Computed values

| compound | symmetry | theory | average volume per atom [Å³ per atom] |
|---|---|---|---|
| CdTl4Sb4Se | R3m, no. 160 | DFT-PBEsol | 35 |
| Li2CdSiSe2Te2 | Fmm2, no. 42 | SevenNet-0+D3(BJ) (machine-learned potential) | 26 |